Simulation summary

hexagonal Li5Ni3N3 (P-62m, #189), monocrystalline, zero surface specularity, mean over crystallographic orientations by RPBE + a Boltzmann size-effect model (remark: not checked against measurements; its bulk resistivity comes from a calculation that missed its lab check) => thin-film resistivity at 295 K and 5 nm thickness 305 μΩ·cm, thin-film resistivity at 295 K and 10 nm thickness 169 μΩ·cm, thin-film resistivity at 295 K and 20 nm thickness 99.9 μΩ·cm, thin-film resistivity at 295 K and 50 nm thickness 59.0 μΩ·cm
Heusler LiRhGa2, single-crystalline, (110) top surface, I ∥ [1-10], specularity parameter p = 0 at all surfaces by r2SCAN + a Boltzmann size-effect model (remark: not checked against measurements; its bulk resistivity comes from a calculation that missed its lab check) => thin-film resistivity at 295 K and 5 nm thickness 22.2 μΩ·cm, thin-film resistivity at 295 K and 10 nm thickness 19.4 μΩ·cm, thin-film resistivity at 295 K and 20 nm thickness 17.9 μΩ·cm
tetragonal ScCu2Si2 (I4/mmm, #139), single-crystalline, (100) top surface, I ∥ [010], specularity parameter p = 0 at all surfaces by r2SCAN + a Boltzmann size-effect model (remark: not checked against measurements; its bulk resistivity comes from a calculation that missed its lab check) => thin-film resistivity at 295 K and 5 nm thickness 29.1 μΩ·cm, thin-film resistivity at 295 K and 10 nm thickness 20.2 μΩ·cm, thin-film resistivity at 295 K and 20 nm thickness 14.9 μΩ·cm
IrO2 (P42/mnm), (110) top surface, current along [001], single crystal with fully diffuse surfaces by r2SCAN + a Boltzmann size-effect model (remark: not checked against measurements; its bulk resistivity comes from a calculation that missed its lab check) => thin-film resistivity at 295 K and 5 nm thickness 26.1 μΩ·cm, thin-film resistivity at 295 K and 10 nm thickness 19.8 μΩ·cm, thin-film resistivity at 295 K and 20 nm thickness 16.2 μΩ·cm
Ti2SnC MAX phase (P63/mmc, #194), single-crystalline, (10-10) top surface, I ∥ [-12-10], specularity parameter p = 0 at all surfaces by r2SCAN + a Boltzmann size-effect model (remark: not checked against measurements; its bulk resistivity comes from a calculation that missed its lab check) => thin-film resistivity at 295 K and 5 nm thickness 20.6 μΩ·cm, thin-film resistivity at 295 K and 10 nm thickness 16.0 μΩ·cm, thin-film resistivity at 295 K and 20 nm thickness 13.5 μΩ·cm
Heusler Rh2CuSn (Fm-3m), averaged over orientations, single crystal with fully diffuse surfaces by r2SCAN + a Boltzmann size-effect model (remark: not checked against measurements; its bulk resistivity comes from a calculation that missed its lab check) => thin-film resistivity at 295 K and 5 nm thickness 16.8 μΩ·cm, thin-film resistivity at 295 K and 10 nm thickness 11.3 μΩ·cm, thin-film resistivity at 295 K and 20 nm thickness 8.14 μΩ·cm, thin-film resistivity at 295 K and 50 nm thickness 6.02 μΩ·cm
orthorhombic LaPt (Cmcm, #63), single-crystalline, (010) top surface, I ∥ [100], specularity parameter p = 0 at all surfaces by r2SCAN + a Boltzmann size-effect model (remark: not checked against measurements; its bulk resistivity comes from a calculation that missed its lab check) => thin-film resistivity at 295 K and 5 nm thickness 26.5 μΩ·cm, thin-film resistivity at 295 K and 10 nm thickness 22.9 μΩ·cm, thin-film resistivity at 295 K and 20 nm thickness 21.0 μΩ·cm
YCu2Si2 (I4/mmm), (111) top surface, current along [1-10], single crystal with fully diffuse surfaces by r2SCAN + a Boltzmann size-effect model (remark: not checked against measurements; its bulk resistivity comes from a calculation that missed its lab check) => thin-film resistivity at 295 K and 5 nm thickness 22.1 μΩ·cm, thin-film resistivity at 295 K and 10 nm thickness 16.3 μΩ·cm, thin-film resistivity at 295 K and 20 nm thickness 13.1 μΩ·cm
L11 PtCu (R-3m, #166), J ⟂ [-12-10] within the (10-11) surface plane, single crystal, Fuchs-Sondheimer-type diffuse surfaces with p = 0 by r2SCAN + a Boltzmann size-effect model (remark: not checked against measurements; its bulk resistivity comes from a calculation that missed its lab check) => thin-film resistivity at 295 K and 5 nm thickness 23.8 μΩ·cm, thin-film resistivity at 295 K and 10 nm thickness 14.6 μΩ·cm, thin-film resistivity at 295 K and 20 nm thickness 9.64 μΩ·cm
Ta3AlC2 MAX phase, J ⟂ [1-100] within the (11-20) surface plane, single crystal, Fuchs-Sondheimer-type diffuse surfaces with p = 0 by r2SCAN + a Boltzmann size-effect model (remark: not checked against measurements; its bulk resistivity comes from a calculation that missed its lab check) => thin-film resistivity at 295 K and 5 nm thickness 115 μΩ·cm, thin-film resistivity at 295 K and 10 nm thickness 78.7 μΩ·cm, thin-film resistivity at 295 K and 20 nm thickness 57.9 μΩ·cm
CsCl-type ScPd, monocrystalline, zero surface specularity, mean over crystallographic orientations by PBEsol + a Boltzmann size-effect model (remark: not checked against measurements; its bulk resistivity comes from a calculation that missed its lab check) => thin-film resistivity at 295 K and 5 nm thickness 19.4 μΩ·cm, thin-film resistivity at 295 K and 10 nm thickness 15.4 μΩ·cm, thin-film resistivity at 295 K and 20 nm thickness 13.4 μΩ·cm, thin-film resistivity at 295 K and 50 nm thickness 12.3 μΩ·cm
cubic Ir2P (Fm-3m, #225), monocrystalline, zero surface specularity, mean over crystallographic orientations by PBEsol + a Boltzmann size-effect model (remark: not checked against measurements; its bulk resistivity comes from a calculation that missed its lab check; the lattice has imaginary phonons at 295 K in one or more functionals) => thin-film resistivity at 295 K and 5 nm thickness 12.3 μΩ·cm, thin-film resistivity at 295 K and 10 nm thickness 8.54 μΩ·cm, thin-film resistivity at 295 K and 20 nm thickness 6.40 μΩ·cm, thin-film resistivity at 295 K and 50 nm thickness 5.03 μΩ·cm
L12 TiIr3 (Pm-3m, #221), single-crystalline, (001) top surface, I ∥ [100], specularity parameter p = 0 at all surfaces by r2SCAN + a Boltzmann size-effect model (remark: not checked against measurements; its bulk resistivity comes from a calculation that missed its lab check) => thin-film resistivity at 295 K and 5 nm thickness 22.3 μΩ·cm, thin-film resistivity at 295 K and 10 nm thickness 17.5 μΩ·cm, thin-film resistivity at 295 K and 20 nm thickness 14.9 μΩ·cm
BaAg5 (P6/mmm), (10-11) top surface, current along [-12-10], single crystal with fully diffuse surfaces by r2SCAN + a Boltzmann size-effect model (remark: not checked against measurements; its bulk resistivity comes from a calculation that missed its lab check) => thin-film resistivity at 295 K and 5 nm thickness 62.4 μΩ·cm, thin-film resistivity at 295 K and 10 nm thickness 50.3 μΩ·cm, thin-film resistivity at 295 K and 20 nm thickness 43.8 μΩ·cm
4H-Ag (P63/mmc, #194), J ⟂ [-12-10] within the (10-11) surface plane, single crystal, Fuchs-Sondheimer-type diffuse surfaces with p = 0 by r2SCAN + a Boltzmann size-effect model => thin-film resistivity at 295 K and 5 nm thickness 9.22 μΩ·cm, thin-film resistivity at 295 K and 10 nm thickness 5.84 μΩ·cm, thin-film resistivity at 295 K and 20 nm thickness 3.96 μΩ·cm
CrB-type HfAl, J ⟂ [001] within the (110) surface plane, single crystal, Fuchs-Sondheimer-type diffuse surfaces with p = 0 by r2SCAN + a Boltzmann size-effect model (remark: not checked against measurements; its bulk resistivity comes from a calculation that missed its lab check) => thin-film resistivity at 295 K and 5 nm thickness 67.0 μΩ·cm, thin-film resistivity at 295 K and 10 nm thickness 53.8 μΩ·cm, thin-film resistivity at 295 K and 20 nm thickness 47.2 μΩ·cm
B2 MgAu, monocrystalline, zero surface specularity, mean over crystallographic orientations by RPBE + a Boltzmann size-effect model (remark: not checked against measurements; its bulk resistivity comes from a calculation that missed its lab check) => thin-film resistivity at 295 K and 5 nm thickness 14.6 μΩ·cm, thin-film resistivity at 295 K and 10 nm thickness 10.5 μΩ·cm, thin-film resistivity at 295 K and 20 nm thickness 8.27 μΩ·cm, thin-film resistivity at 295 K and 50 nm thickness 6.90 μΩ·cm
Pt2Mo-type VNi2, J ⟂ [1-10] within the (111) surface plane, single crystal, Fuchs-Sondheimer-type diffuse surfaces with p = 0 by r2SCAN + a Boltzmann size-effect model (remark: not checked against measurements; its bulk resistivity comes from a calculation that missed its lab check) => thin-film resistivity at 295 K and 5 nm thickness 66.9 μΩ·cm, thin-film resistivity at 295 K and 10 nm thickness 53.9 μΩ·cm, thin-film resistivity at 295 K and 20 nm thickness 47.1 μΩ·cm
NiAs-type CuSn, monocrystalline, zero surface specularity, mean over crystallographic orientations by RPBE + a Boltzmann size-effect model (remark: not checked against measurements; its bulk resistivity comes from a calculation that missed its lab check) => thin-film resistivity at 295 K and 5 nm thickness 15.7 μΩ·cm, thin-film resistivity at 295 K and 10 nm thickness 11.6 μΩ·cm, thin-film resistivity at 295 K and 20 nm thickness 9.29 μΩ·cm, thin-film resistivity at 295 K and 50 nm thickness 7.91 μΩ·cm
rock-salt SnP (Fm-3m, #225), J ⟂ [10-1] within the (111) surface plane, single crystal, Fuchs-Sondheimer-type diffuse surfaces with p = 0 by r2SCAN + a Boltzmann size-effect model (remark: not checked against measurements; its bulk resistivity comes from a calculation that missed its lab check) => thin-film resistivity at 295 K and 5 nm thickness 21.1 μΩ·cm, thin-film resistivity at 295 K and 10 nm thickness 15.0 μΩ·cm, thin-film resistivity at 295 K and 20 nm thickness 11.8 μΩ·cm
anti-post-perovskite V3PN, single-crystalline, (111) top surface, I ∥ [1-10], specularity parameter p = 0 at all surfaces by r2SCAN + a Boltzmann size-effect model (remark: not checked against measurements; its bulk resistivity comes from a calculation that missed its lab check; the mean free path is too short for Boltzmann transport to be reliable) => thin-film resistivity at 295 K and 5 nm thickness 110 μΩ·cm, thin-film resistivity at 295 K and 10 nm thickness 99.8 μΩ·cm, thin-film resistivity at 295 K and 20 nm thickness 94.9 μΩ·cm
WC-type MoP, monocrystalline, zero surface specularity, mean over crystallographic orientations by PBEsol + a Boltzmann size-effect model (remark: not checked against measurements; its bulk resistivity comes from a calculation that missed its lab check) => thin-film resistivity at 295 K and 5 nm thickness 20.8 μΩ·cm, thin-film resistivity at 295 K and 10 nm thickness 15.6 μΩ·cm, thin-film resistivity at 295 K and 20 nm thickness 12.8 μΩ·cm, thin-film resistivity at 295 K and 50 nm thickness 11.2 μΩ·cm
fluorite-type PtAl2, single-crystalline, (001) top surface, I ∥ [110], specularity parameter p = 0 at all surfaces by r2SCAN + a Boltzmann size-effect model (remark: not checked against measurements; its bulk resistivity comes from a calculation that missed its lab check) => thin-film resistivity at 295 K and 5 nm thickness 15.6 μΩ·cm, thin-film resistivity at 295 K and 10 nm thickness 11.5 μΩ·cm, thin-film resistivity at 295 K and 20 nm thickness 9.16 μΩ·cm
D022 NbPd3, single-crystalline, (001) top surface, I ∥ [100], specularity parameter p = 0 at all surfaces by r2SCAN + a Boltzmann size-effect model (remark: not checked against measurements; its bulk resistivity comes from a calculation that missed its lab check) => thin-film resistivity at 295 K and 5 nm thickness 21.7 μΩ·cm, thin-film resistivity at 295 K and 10 nm thickness 16.8 μΩ·cm, thin-film resistivity at 295 K and 20 nm thickness 14.0 μΩ·cm
tetragonal Zr2Al (I4/mcm, #140), single-crystalline, (110) top surface, I ∥ [001], specularity parameter p = 0 at all surfaces by r2SCAN + a Boltzmann size-effect model (remark: not checked against measurements; its bulk resistivity comes from a calculation that missed its lab check) => thin-film resistivity at 295 K and 5 nm thickness 37.8 μΩ·cm, thin-film resistivity at 295 K and 10 nm thickness 34.6 μΩ·cm, thin-film resistivity at 295 K and 20 nm thickness 33.1 μΩ·cm
cubic ordered Mg0.5Cd0.5Ag (Fm-3m, #225), single-crystalline, (110) top surface, I ∥ [1-10], specularity parameter p = 0 at all surfaces by r2SCAN + a Boltzmann size-effect model (remark: not checked against measurements; its bulk resistivity comes from a calculation that missed its lab check) => thin-film resistivity at 295 K and 5 nm thickness 10.8 μΩ·cm, thin-film resistivity at 295 K and 10 nm thickness 8.01 μΩ·cm, thin-film resistivity at 295 K and 20 nm thickness 6.30 μΩ·cm
ε-Ti2N, single-crystalline, (001) top surface, I ∥ [100], specularity parameter p = 0 at all surfaces by r2SCAN + a Boltzmann size-effect model (remark: not checked against measurements; its bulk resistivity comes from a calculation that missed its lab check) => thin-film resistivity at 295 K and 5 nm thickness 61.4 μΩ·cm, thin-film resistivity at 295 K and 10 nm thickness 49.3 μΩ·cm, thin-film resistivity at 295 K and 20 nm thickness 43.1 μΩ·cm
CrB-type CaSi, single-crystalline, (100) top surface, I ∥ [001], specularity parameter p = 0 at all surfaces by r2SCAN + a Boltzmann size-effect model (remark: not checked against measurements; its bulk resistivity comes from a calculation that missed its lab check) => thin-film resistivity at 295 K and 5 nm thickness 38.9 μΩ·cm, thin-film resistivity at 295 K and 10 nm thickness 31.4 μΩ·cm, thin-film resistivity at 295 K and 20 nm thickness 27.4 μΩ·cm
CaNiN (P42/mmc), (001) top surface, current along [100], single crystal with fully diffuse surfaces by r2SCAN + a Boltzmann size-effect model (remark: not checked against measurements; its bulk resistivity comes from a calculation that missed its lab check) => thin-film resistivity at 295 K and 5 nm thickness 3.61 μΩ·cm, thin-film resistivity at 295 K and 10 nm thickness 3.18 μΩ·cm, thin-film resistivity at 295 K and 20 nm thickness 2.94 μΩ·cm
hexagonal LuPdIn (P-62m, #189), J ⟂ [0001] within the (10-10) surface plane, single crystal, Fuchs-Sondheimer-type diffuse surfaces with p = 0 by r2SCAN + a Boltzmann size-effect model (remark: not checked against measurements; its bulk resistivity comes from a calculation that missed its lab check; the phonons aren't converged) => thin-film resistivity at 295 K and 5 nm thickness 80.4 μΩ·cm, thin-film resistivity at 295 K and 10 nm thickness 68.8 μΩ·cm, thin-film resistivity at 295 K and 20 nm thickness 62.3 μΩ·cm
tetragonal CaPd2P2 (I4/mmm, #139), monocrystalline, zero surface specularity, mean over crystallographic orientations by PBEsol + a Boltzmann size-effect model (remark: not checked against measurements; its bulk resistivity comes from a calculation that missed its lab check) => thin-film resistivity at 295 K and 5 nm thickness 35.9 μΩ·cm, thin-film resistivity at 295 K and 10 nm thickness 28.6 μΩ·cm, thin-film resistivity at 295 K and 20 nm thickness 24.8 μΩ·cm, thin-film resistivity at 295 K and 50 nm thickness 22.5 μΩ·cm
CrB-type ScSi, J ⟂ [10-1] within the (101) surface plane, single crystal, Fuchs-Sondheimer-type diffuse surfaces with p = 0 by r2SCAN + a Boltzmann size-effect model (remark: not checked against measurements; its bulk resistivity comes from a calculation that missed its lab check) => thin-film resistivity at 295 K and 5 nm thickness 74.4 μΩ·cm, thin-film resistivity at 295 K and 10 nm thickness 51.4 μΩ·cm, thin-film resistivity at 295 K and 20 nm thickness 39.9 μΩ·cm